DFT (r2SCAN) predicts that an extra La atom in hydrogenated amorphous silicon, with 10% H (charge +3, mean over cells' lowest sites) (remark: this method missed its lab check; a learned potential made the glass) has a distance from La to its nearest atom of 2.60 Å.